DFT results

Task: estimate the DFT (PBEsol) result for the (10-10) wurtzite zinc(II) sulfide surface [P63mc] (thickness t = 13.1 Å).
Answer: surface formation energy 0.5 J/m²

Task: estimate the DFT (PBE) result for the (110) PdPtFe2 surface [Pmmm] (thickness t = 8.7 Å) (remark: doubtful: it includes the strain energy of another functional's geometry).
Answer: surface formation energy 1.9 J/m²

Q: What does PET-OMat-S (machine-learned potential) give for the (100) HfSiS surface [P4/nmm] (thickness t = 8.8 Å)?
A: The surface formation energy is 1.6 J/m².

Q: What does SevenNet-l3i5 (machine-learned potential) give for the (001) Al12Mo surface [Im-3] (thickness t = 7.5 Å)?
A: The surface formation energy is 1.0 J/m².

Q: What does PET-OMAD-S (machine-learned potential) give for the (10-10) surface of wurtzite AlP [P63mc] (10.0 Å film)?
A: The surface formation energy is 0.9 J/m².

Task: estimate the SevenNet-0 (machine-learned potential) result for the (100) Zn4MgO5 surface [C2/m] (thickness t = 13.0 Å).
Answer: surface formation energy 1.6 J/m²

Q: What does DFT (r2SCAN) give for the (010) surface of In2AlP2As [Imm2] (12.4 Å film) (remark: doubtful: it includes the strain energy of another functional's geometry)?
A: The surface formation energy is 0.7 J/m².

Task: estimate the PBE+D3(BJ) result for the (100) AgNa4Cl5 surface [Immm] (thickness t = 6.0 Å) (remark: doubtful: it includes the strain energy of another functional's geometry).
Answer: surface formation energy 0.5 J/m²

Q: What does DFT (PBEsol) give for the (100) hafnium titanate surface [I-4m2] (thickness t = 5.8 Å)?
A: The surface formation energy is 0.9 J/m².

Q: What does DFT (PBE) give for the (10-10) TiTa2C3 surface [P-3m1] (thickness t = 5.4 Å)?
A: The surface formation energy is 3.8 J/m².

Q: What does DFT (PBE) give for the (001) B1 lanthanum monotelluride surface (thickness t = 9.7 Å)?
A: The surface formation energy is 0.4 J/m².

Task: estimate the DFT (PBE) result for the (001) NbTa2Ge4Si2 surface [C222] (thickness t = 20.0 Å).
Answer: surface formation energy 1.7 J/m²

Task: estimate the DFT (PBE) result for the (110) zinc blende magnesium selenide surface (thickness t = 10.5 Å).
Answer: surface formation energy 0.4 J/m²

Q: What does PET-OMat-S (machine-learned potential) give for the (10-10) surface of Al5GaN6 [P31m] (9.4 Å film)?
A: The surface formation energy is 2.2 J/m².

Q: What does DFT (r2SCAN) give for the (11-20) AlNbTiC surface [P-6m2] (thickness t = 6.2 Å) (remark: doubtful: it includes the strain energy of another functional's geometry)?
A: The surface formation energy is 2.6 J/m².

Task: estimate the DFT (PBEsol) result for the (111) L12 Ni3Pt surface [Pm-3m] (thickness t = 4.2 Å) (remark: doubtful: it includes the strain energy of another functional's geometry).
Answer: surface formation energy 2.1 J/m²